Relaxed structures from a DFT study of the aqueous equilibrium [Mn(H2O)6]²⁺ + Br⁻ ⇌ [MnBr(H2O)5]⁺ + H2O

They can include metastable forms and fragments. Learned potentials proposed many of the starting structures.

A dissolved species (1 Br, 10 H, 1 Mn and 5 O atoms, charge +1, sextet), relaxed in B3LYP-D4 in a continuum of water:
17
pbc="F F F"
Mn -0.169 -0.409 0.245
Br -0.808 -2.312 1.876
O 1.04 0.697 1.78
O -1.992 0.807 0.68
O 1.623 -1.451 -0.585
O 0.507 1.326 -1.031
O -1.233 -1.11 -1.594
H 1.125 0.247 2.636
H 1.948 0.932 1.524
H -1.892 1.77 0.604
H -2.429 0.66 1.535
H 2.057 -2.105 -0.014
H 2.336 -0.872 -0.901
H 0.017 1.442 -1.861
H 0.507 2.202 -0.611
H -1.955 -0.542 -1.909
H -0.681 -1.281 -2.374

A dissolved species (1 Br, 8 H, 1 Mn and 4 O atoms, charge +1, sextet), relaxed in B3LYP-D4 in a continuum of water:
14
pbc="F F F"
Mn 0.08 0.048 -0.61
Br 0.446 0.244 -3.09
O -0.687 -2.022 -0.533
O -1.858 0.581 0.199
O 0.767 2.064 -0.015
O 1.731 -0.629 0.621
H 0.36 2.825 -0.462
H -0.793 -2.421 0.346
H -1.922 1.287 0.862
H 1.631 -1.441 1.144
H 0.741 2.277 0.932
H -0.234 -2.694 -1.069
H -2.464 -0.121 0.488
H 2.202 0.003 1.187

A dissolved species (1 Br, 12 H, 1 Mn and 6 O atoms, charge +1, sextet), relaxed in B3LYP-D4 in a continuum of water:
20
pbc="F F F"
Mn -0.229 0.056 0.168
Br -1.773 1.488 1.684
O -1.156 1.092 -1.763
O -1.758 -1.382 -0.764
O 1.643 0.049 1.554
O 1.173 -0.951 -1.231
O 1.197 1.985 -0.284
O -0.476 -1.822 1.62
H -0.494 1.233 -2.459
H -1.474 1.982 -1.545
H -2.212 -1.948 -0.12
H -2.454 -0.927 -1.262
H 1.461 0.045 2.506
H 2.057 0.908 1.369
H 0.838 -1.763 -1.647
H 2.043 -1.184 -0.87
H 0.723 2.808 -0.087
H 1.436 2.057 -1.221
H 0.375 -2.182 1.914
H -0.919 -1.543 2.438

A dissolved species (1 Br, 10 H, 1 Mn and 5 O atoms, charge +1, sextet), relaxed in B3LYP-D4 in a continuum of water:
17
pbc="F F F"
Mn 0.289 -0.401 0.047
Br 1.958 -2.288 0.64
O 0.457 0.627 2.026
O -0.998 1.341 -0.575
O 1.889 0.886 -0.855
O -1.614 -1.342 0.753
O -0.26 -1.241 -1.951
H -0.31 1.153 2.305
H 0.695 0.087 2.797
H -1.842 1.435 -0.104
H -0.59 2.221 -0.548
H 2.795 0.572 -0.7
H 1.897 1.825 -0.604
H -1.959 -1.025 1.604
H -2.365 -1.298 0.139
H 0.302 -1.952 -2.3
H -0.345 -0.601 -2.676

A dissolved species (1 Br, 12 H, 1 Mn and 6 O atoms, charge +1, sextet), relaxed in B3LYP-D4 in a continuum of water:
20
pbc="F F F"
Mn -0.18 0.026 0.248
Br -1.707 1.544 1.687
O -1.164 0.997 -1.755
O -1.77 -1.395 -0.67
O 1.746 0.097 1.555
O 1.171 -0.95 -1.225
O 1.195 1.975 -0.295
O -0.256 -1.836 1.629
H -0.504 1.206 -2.436
H -1.576 1.849 -1.54
H -2.497 -1.7 -0.106
H -2.182 -0.837 -1.351
H 1.633 0.124 2.518
H 2.111 0.965 1.31
H 0.824 -1.762 -1.628
H 2.05 -1.187 -0.886
H 0.701 2.791 -0.112
H 1.431 2.032 -1.235
H 0.107 -1.712 2.52
H -1.133 -2.226 1.771

A dissolved species (1 Br, 12 H, 1 Mn and 6 O atoms, charge +1, sextet), relaxed in B3LYP-D4 in a continuum of water:
20
pbc="F F F"
Mn -0.236 0.069 0.172
Br -1.772 1.526 1.672
O -1.164 1.086 -1.772
O -1.755 -1.386 -0.749
O 1.638 0.052 1.545
O 1.165 -0.94 -1.23
O 1.178 2.002 -0.278
O -0.509 -1.791 1.646
H -0.503 1.23 -2.467
H -1.489 1.975 -1.557
H -2.209 -1.923 -0.081
H -2.451 -0.94 -1.257
H 1.467 -0.017 2.497
H 2.044 0.924 1.412
H 0.828 -1.747 -1.652
H 2.031 -1.181 -0.863
H 0.692 2.818 -0.079
H 1.414 2.079 -1.216
H 0.29 -2.341 1.698
H -0.659 -1.493 2.558

A dissolved species with 12 outer waters (1 Br, 34 H, 1 Mn and 17 O atoms, charge +1, sextet), relaxed in B3LYP-D4 in a continuum of water:
53
pbc="F F F"
Mn 0.367 -1.674 -0.504
Br 1.988 -2.891 1.268
O -0.528 -0.257 0.97
O -0.822 -0.584 -2.108
O 1.891 -0.181 -1.13
O -1.387 -2.983 -0.166
O 1.046 -3.092 -2.094
H -1.487 -0.054 0.832
H -0.444 -0.6 1.897
H -1.786 -0.767 -2.006
H -0.68 0.381 -2.003
H 2.574 0.02 -0.451
H 1.442 0.668 -1.343
H -1.651 -3.016 0.789
H -2.165 -2.598 -0.63
H 0.903 -2.705 -2.997
H 1.98 -3.348 -2.056
O -2.068 -3.031 2.487
H -1.481 -2.386 2.935
H -2.967 -2.702 2.64
O 3.648 -0.028 0.998
H 3.349 -0.925 1.266
H 4.605 -0.104 0.857
O 1.147 3.836 -3.386
H 1.986 3.554 -3.784
H 1.345 4.698 -2.987
O -3.307 -1.44 -1.416
H -3.47 -0.763 -0.714
H -4.135 -1.548 -1.907
O 0.346 2.377 1.069
H 1.197 2.367 1.559
H 0.04 1.442 1.115
O 2.634 1.937 2.606
H 3.095 1.244 2.071
H 3.314 2.583 2.849
O -3.102 0.485 0.45
H -3.688 0.749 1.176
H -2.967 1.295 -0.112
O -2.557 2.553 -1.204
H -1.616 2.384 -1.446
H -3.049 2.477 -2.036
O -0.036 -1.319 3.414
H 0.718 -1.835 3.065
H 0.367 -0.559 3.909
O 0.162 1.99 -1.603
H 0.539 2.671 -2.21
H 0.331 2.291 -0.673
O 0.278 -1.761 -4.327
H 0.95 -1.197 -4.739
H -0.167 -1.189 -3.658
O 1.139 0.809 4.633
H 0.493 1.48 4.902
H 1.685 1.246 3.935
